Calculated properties

Within r²SCAN on HSE06 geometries, a nearest-neighbor N<sub>O</sub>–Si<sub>In</sub> pair in bixbyite In<sub>2</sub>O<sub>3</sub> (charge +1, spin 1/2, on the In site with 6 O at a mean 2.19 Å, about C1 symmetry, nucleus: In with 1 N at 2.12 Å and 4 O at 2.17 to 2.22 Å, 2.12 Å from the atom with the most spin) (remark: this charge is never the stable one) is found to have a site spin magnetisation (Voronoi-cell integration) of -0.006 electrons. Within r²SCAN on HSE06 geometries, a nearest-neighbor B<sub>Si</sub>–Cr<sub>i</sub> pair in c-Si (charge +1, spin 2, about Cs symmetry, nucleus: Cr with 1 B at 2.23 Å and 9 Si at 2.47 to 2.82 Å, part of the defect and with the most spin) is found to have a site spin magnetisation (Voronoi-cell integration) of 3.422 electrons. Cr<sub>Si</sub> in 4H-SiC (P6<sub>3</sub>mc, no. 186) (4H polytype, charge +1, spin 1/2, on the hexagonal site of Si, about C1 symmetry, nucleus: C with 1 Cr at 1.89 Å and 3 Si at 1.90 to 1.92 Å, 1.89 Å from the atom with the most spin, mean of 3 alike) was studied in r²SCAN on HSE06 geometries, where its site spin magnetisation (Voronoi-cell integration) equals -0.040 electrons. Within HSE06, a vacancy of Ge next to a vacancy of Si in zinc-blende SiGe (F-43m) (an ordered alloy, charge -3, spin 1/2, about C1 symmetry, nucleus: Si with 4 Ge at 2.41 to 2.45 Å, 5.69 Å from the atom with the most spin) (remark: sensitive to the k-mesh) is found to have a site spin magnetisation (Voronoi-cell integration) of 0.047 electrons, an atomic s spin population ρ<sub>s</sub> (PAW sphere) of 0.004 electrons, a spin-up minus spin-down p occupation in the atom's PAW sphere of 0.015 electrons and a N<sub>d</sub>↑ − N<sub>d</sub>↓ in the atom's PAW sphere of 0.001 electrons. Within r²SCAN on HSE06 geometries, a nearest-neighbor Al<sub>Ti</sub>–Vac<sub>O</sub> pair in rutile (TiO<sub>2</sub>) (charge 0, spin 1/2, about C1 symmetry, nucleus: O with 3 Ti at 1.86 to 2.00 Å, 2.0 Å from the atom with the most spin) is found to have a site spin magnetisation (Voronoi-cell integration) of 0.013 electrons. Cr<sub>Al</sub> in alpha-Al<sub>2</sub>O<sub>3</sub> (R-3c, no. 167) (charge 0, spin 3/2, about C3 symmetry, nucleus: Cr with 6 O at 1.94 to 1.99 Å, part of the defect and with the most spin) was studied in r²SCAN on HSE06 geometries, where its site spin magnetisation (Voronoi-cell integration) equals 2.781 electrons. Within HSE06, a nearest-neighbor Si<sub>Hf</sub>–O<sub>i</sub> pair in monoclinic HfO<sub>2</sub> (charge -1, spin 1/2, about C1 symmetry, nucleus: Si with 4 O at 1.63 to 1.66 Å, part of the defect, 3.09 Å from the atom with the most spin) (remark: this charge is never the stable one) is found to have a site spin magnetisation (Voronoi-cell integration) of 0.012 electrons, an atomic s spin population ρ<sub>s</sub> (PAW sphere) of -0.001 electrons, a spin-up minus spin-down p occupation in the atom's PAW sphere of 0.001 electrons and a N<sub>d</sub>↑ − N<sub>d</sub>↓ in the atom's PAW sphere of 0.007 electrons. Vac<sub>Ge</sub> in diamond-cubic Ge (at the measured lattice, charge -1, spin 1/2, about Cs symmetry, nucleus: Ge with 3 Ge at 2.48 to 2.57 Å, 3.49 Å from the atom with the most spin, mean of 2 alike) was studied in DD-PBE0 on HSE06 geometries (remark: probably depends on the cell's size; sensitive to the k-mesh), where its site spin magnetisation (Voronoi-cell integration) equals 0.031 electrons. Within PBEsol on HSE06 geometries, Fe<sub>Hf</sub> in ZrHfO<sub>4</sub> (Pc, no. 7) (polar orthorhombic phase, Hf and Zr in alternate (001) planes, charge -1, spin 5/2, about C1 symmetry, nucleus: Zr with 7 O at 2.02 to 2.29 Å, 3.59 Å from the atom with the most spin) is found to have a site spin magnetisation (Voronoi-cell integration) of 0.013 electrons. Within PBEsol on HSE06 geometries, As<sub>Ga</sub> in zinc blende GaAs (charge +1, spin 1/2, about Td symmetry, nucleus: Ga with 4 As at 2.44 to 2.47 Å, 2.47 Å from the atom with the most spin, mean of 12 alike) is found to have a site spin magnetisation (Voronoi-cell integration) of 0.007 electrons. A nearest-neighbor H<sub>i</sub>–O<sub>i</sub> pair in alpha-quartz SiO<sub>2</sub> (P3<sub>2</sub>21, no. 154) (charge 0, spin 1/2, about C1 symmetry, nucleus: Si with 5 O at 1.63 to 1.95 Å, 1.95 Å from the atom with the most spin) was studied in PBEsol on HSE06 geometries, where its site spin magnetisation (Voronoi-cell integration) equals -0.007 electrons. Within DD-PBE0 on HSE06 geometries, a nearest-neighbor F<sub>i</sub>–H<sub>i</sub> pair in monoclinic ZrO<sub>2</sub> (charge -1, spin 1/2, about C1 symmetry, nucleus: Zr with 7 O at 2.08 to 2.27 Å, 3.24 Å from the atom with the most spin) (remark: this charge is never the stable one) is found to have a site spin magnetisation (Voronoi-cell integration) of 0.140 electrons. Within DD-PBE0 on HSE06 geometries, Sb<sub>N</sub> in β-Si<sub>3</sub>N<sub>4</sub> (charge -1, spin 1/2, on the N site with 3 Si at a mean 1.74 Å, about Cs symmetry, nucleus: Si with 3 N at 1.76 to 1.83 Å and 1 Sb at 2.36 Å, with the most spin) (remark: this charge is never the stable one) is found to have a site spin magnetisation (Voronoi-cell integration) of 0.339 electrons. Within r²SCAN on HSE06 geometries, a nearest-neighbor O<sub>N</sub>–Vac<sub>N</sub> pair in sinoite (Si<sub>2</sub>N<sub>2</sub>O) (charge +1, spin 1/2, about C1 symmetry, nucleus: Si with 1 O at 1.63 Å and 1 N at 1.74 Å, 2.56 Å from the atom with the most spin) (remark: this charge is never the stable one) is found to have a site spin magnetisation (Voronoi-cell integration) of 0.226 electrons. Within r²SCAN on HSE06 geometries, Cu on C's site in C (Fd-3m) (charge -1, spin 1, about C2v symmetry, nucleus: C with 4 C at 1.50 to 1.56 Å, 2.61 Å from the atom with the most spin, mean of 4 alike) is found to have a site spin magnetisation (Voronoi-cell integration) of -0.002 electrons. Within HSE06, a nearest-neighbor H<sub>i</sub>–H<sub>i</sub> pair in B1 MgO (charge -1, spin 1/2, about D2h symmetry, nucleus: Mg with 2 H at 1.76 Å and 4 O at 2.03 to 2.14 Å, 1.76 Å from the atom with the most spin, mean of 2 alike) (remark: this charge is never the stable one) is found to have a site spin magnetisation (Voronoi-cell integration) of 0.006 electrons, an atomic s spin population ρ<sub>s</sub> (PAW sphere) of -0.003 electrons, a spin-up minus spin-down p occupation in the atom's PAW sphere of 0.001 electrons and a N<sub>d</sub>↑ − N<sub>d</sub>↓ in the atom's PAW sphere of 0.006 electrons. Within DD-PBE0 on HSE06 geometries, a nearest-neighbor Sn<sub>Ga</sub>–F<sub>i</sub> pair in ZnGaInO<sub>4</sub> (P2/m, no. 10) (Ga and Zn ordered in rows, charge +1, spin 1/2, about Cs symmetry, nucleus: Sn with 5 O at 2.01 to 2.11 Å and 1 F at 2.07 Å, part of the defect, 4.28 Å from the atom with the most spin) is found to have a site spin magnetisation (Voronoi-cell integration) of 0.000 electrons. Within DD-PBE0 on HSE06 geometries, a nearest-neighbor Vac<sub>In</sub>–Vac<sub>P</sub> pair in zinc blende InP (charge -1, spin 1/2, about C3v symmetry, nucleus: In with 4 P at 2.55 to 2.58 Å, 4.06 Å from the atom with the most spin, mean of 3 alike) (remark: this charge is never the stable one) is found to have a site spin magnetisation (Voronoi-cell integration) of 0.008 electrons.